DFT results

The reaction HCOOH → CHO2* + H* (by C-H scission) on bare Ru(0001) (1.01 nm² cell, gas at 10 Pa) was studied in transition-state theory on optB88-vdW//r²SCAN+rVV10 (remark: r2SCAN+rVV10 missed its lab check on sticking probabilities; a lower path may exist; assumes that the H is carried off; the saddle may be that of another motion), where its lg(r_net / s⁻¹) per site, competing pathways excluded, T = 150 °C equals 4.1, its lg(r_net / s⁻¹) per site, competing pathways excluded, T = 250 °C equals 3.2, its lg(r_net / s⁻¹) per site, competing pathways excluded, T = 350 °C equals 2.6 and its lg(r_net / s⁻¹) per site, competing pathways excluded, T = 450 °C equals 2.2.
The reaction O-H* + Mo(C6H6)2 → O-Mo(C6H6)(C6H6·H)* at a full inhibitor layer of bis(dimethylamino)dimethylsilane (bound by SiMe2(NMe2)2 + H* → SiC4H12N* + C2H7N; 2.1 per nm²) on a-SiO2 (4.1 OH/nm²) (1.45 nm² slab cell, gas phase at 10 Pa) was studied in transition-state theory on rev-vdW-DF2//r²SCAN+rVV10 (remark: not checked against measurements; a structure isn't fully relaxed; one patch of a glass that a learned potential made; the product can fall back, so it assumes a further step that takes 1 s; the slab has a lower form; with estimated vibrations), where its lg(r_net / s⁻¹) per site, competing pathways excluded, T = 150 °C equals -29.6, its lg(r_net / s⁻¹) per site, competing pathways excluded, T = 250 °C equals -26.7 and its lg(r_net / s⁻¹) per site, competing pathways excluded, T = 350 °C equals -24.7.
The reaction N-H* + Hf(NEtMe)4 → N-Hf(NEtMe)3* + HNEtMe (Hf(NEtMe)4 = tetrakis(ethylmethylamido)hafnium) at a full inhibitor layer of butanal (bound by butanal → C4H8O*; 0.9 per nm²) on amorphous Si3N4 with 4.3 NH2 and 4.3 NH per nm² (1.16 nm² cell, gas at 10 Pa) was studied in transition-state theory on optB88-vdW//r²SCAN+rVV10 (remark: not checked against measurements; crowded by its periodic images; its edge-sharing tetrahedra may be unusually reactive; one patch of a glass that a learned potential made; the slab has a lower form; with estimated vibrations), where its lg(r_net / s⁻¹) per site, competing pathways excluded, T = 150 °C equals 3.7, its lg(r_net / s⁻¹) per site, competing pathways excluded, T = 250 °C equals 3.7 and its lg(r_net / s⁻¹) per site, competing pathways excluded, T = 350 °C equals 2.4.
Within transition-state theory on r²SCAN+rVV10, the reaction FC6H4NH2 → C6H5FN* + H* (by C-H scission) on bare copper(111) (0.88 nm² slab cell, gas phase at 10 Pa) (remark: this method missed its lab check on sticking probabilities; assumes that the H is carried off) is found to have a lg(r_net / s⁻¹) per site, competing pathways excluded, T = 150 °C of -2.9, a lg(r_net / s⁻¹) per site, competing pathways excluded, T = 250 °C of -2.3, a lg(r_net / s⁻¹) per site, competing pathways excluded, T = 350 °C of -2.0 and a lg(r_net / s⁻¹) per site, competing pathways excluded, T = 450 °C of -1.7.
Within transition-state theory on optB88-vdW//r²SCAN+rVV10, the reaction O-H* + MoO2Cl2 → O-MoO2Cl* + HCl at a full inhibitor layer of trichloro(propyl)silane (bound by Si(nPr)Cl3 + H* → SiC3H7Cl2* + HCl; 2.7 per nm²), less one molecule per cell, on a-Al2O3 (7.2 OH/nm²) (1.11 nm² slab cell, gas phase at 10 Pa) (remark: not checked against measurements; a higher saddle may lie on the way; one patch of a glass that a learned potential made; the slab has a lower form; with estimated vibrations) is found to have a lg(r_net / s⁻¹) per site, competing pathways excluded, T = 250 °C of 2.8, a lg(r_net / s⁻¹) per site, competing pathways excluded, T = 400 °C of 1.9 and a lg(r_net / s⁻¹) per site, competing pathways excluded, T = 550 °C of 1.4.
Within transition-state theory on rev-vdW-DF2//r²SCAN+rVV10, the reaction HfCp2Me2 → Hf(C5H5)2Me* + Me* (HfCp2Me2 = bis(cyclopentadienyl)dimethylhafnium) at a full inhibitor layer of trimethoxy(propyl)silane (bound by Si(nPr)(OMe)3 → SiC5H13O2* + CH2O* + ½ H2; 2.0 per nm²), less one molecule per cell, on bare tungsten(110) (1.48 nm² slab cell, gas phase at 10 Pa) (remark: not checked against measurements; from a constrained structure, not a true saddle; the product can fall back, so it assumes a further step that takes 1 s; the reference layer relaxed to a lower form; the true top may be higher; with estimated vibrations) is found to have a lg(r_net / s⁻¹) per site, competing pathways excluded, T = 150 °C of -9.4, a lg(r_net / s⁻¹) per site, competing pathways excluded, T = 250 °C of -7.8 and a lg(r_net / s⁻¹) per site, competing pathways excluded, T = 350 °C of -8.9.
Within transition-state theory on r²SCAN+rVV10, the reaction Hf(NO3)4 → Hf(NO3)3* + NO3* on amorphous HfO2 with 6.7 OH per nm² (1.19 nm² cell, gas at 10 Pa) (remark: this method missed its lab check on sticking probabilities; a higher saddle may lie on the way; a lower, reacted state exists; one patch of a glass that a learned potential made; the product can fall back, so it assumes a further step that takes 1 s) is found to have a lg(r_net / s⁻¹) per site, competing pathways excluded, T = 150 °C of 3.7, a lg(r_net / s⁻¹) per site, competing pathways excluded, T = 250 °C of 3.2, a lg(r_net / s⁻¹) per site, competing pathways excluded, T = 350 °C of 2.9 and a lg(r_net / s⁻¹) per site, competing pathways excluded, T = 450 °C of 2.4.
Within transition-state theory on optB88-vdW//r²SCAN+rVV10, the reaction O-[C3H9Si]* + Ru(EtCp)2 → O-Ru(EtCp)* + [C3H9Si]EtCp (Ru(EtCp)2 = bis(ethylcyclopentadienyl)ruthenium) at a full inhibitor layer of (dimethylamino)trimethylsilane (bound by SiMe3(NMe2) + H* → SiC3H9* + C2H7N; 3.0 per nm²), less one molecule per cell, on hydroxylated m-ZrO2(-111) surface (4.5 bridging OH/nm²) (1.33 nm² slab cell, gas phase at 10 Pa) (remark: not checked against measurements; from a constrained structure, not a true saddle; the final products' energy is unknown; with estimated vibrations) is found to have a lg(r_net / s⁻¹) per site, competing pathways excluded, T = 150 °C of -47.2, a lg(r_net / s⁻¹) per site, competing pathways excluded, T = 250 °C of -38.5 and a lg(r_net / s⁻¹) per site, competing pathways excluded, T = 350 °C of -32.6.
The reaction MoO2Cl2 → MoO2Cl2* (between the inhibitors) at a full inhibitor layer of C6H6 (bound by C6H6 → C6H5* + ½ H2; 2.6 per nm²) on bare Mo(110) (1.54 nm² cell, gas at 10 Pa) was studied in transition-state theory on optB88-vdW//r²SCAN+rVV10 (remark: not checked against measurements; from a constrained structure, not a true saddle; the inhibitors move aside, over an unknown barrier; the product can fall back, so it assumes a further step that takes 1 s; the top may be a constrained point on the way into the layer; with estimated vibrations), where its lg(r_net / s⁻¹) per site, competing pathways excluded, T = 250 °C equals 3.1, its lg(r_net / s⁻¹) per site, competing pathways excluded, T = 400 °C equals -0.7 and its lg(r_net / s⁻¹) per site, competing pathways excluded, T = 550 °C equals -3.2.